First-principles data

r²SCAN run on CaYRu4Si4 [P4/mmm] finished: formation energy from the elements = -0.9 eV atom⁻¹
GGA-PBEsol run on rhombohedral SrMgBiH [R-3m, #166] finished: formation energy from the elements = -0.6 eV atom⁻¹
r2SCAN+rVV10 run on orthorhombic Na2LiAgTe2 [Pmc21, #26] finished: formation energy from the elements = -0.9 eV atom⁻¹
r²SCAN run on cubic Ag3Sn [Pm-3m, #221] finished: formation energy from the elements = 0.0 eV atom⁻¹ [lab value: Ag3Sn (ε, Pmmn): formation enthalpy -16.7 kJ/mol (298 K, nominal composition Ag0.744Sn0.256, tin solution calorimetry)]
r²SCAN run on orthorhombic ScPtGa [Pnma, #62] finished: formation energy from the elements = -1.2 eV atom⁻¹
r²SCAN run on Na2AgSbS3 [Cm] finished: formation energy from the elements = -0.7 eV atom⁻¹
r²SCAN run on LiPd2As [Fm-3m] finished: formation energy from the elements = -0.5 eV atom⁻¹
r²SCAN run on cubic SrRh2Pb [Fm-3m, #225] finished: formation energy from the elements = -0.2 eV atom⁻¹
r²SCAN run on rhombohedral In7GeIrO7 [R3m, #160] finished: formation energy from the elements = -1.4 eV atom⁻¹
r²SCAN run on NaNdTi2O6 [Pmc21] finished: formation energy from the elements = -3.3 eV atom⁻¹
r²SCAN run on hexagonal KHg(CO3)F [P-6, #174] finished: formation energy from the elements = -1.6 eV atom⁻¹
r²SCAN run on cubic RhBe3 [Pm-3n, #223] finished: formation energy from the elements = -0.2 eV atom⁻¹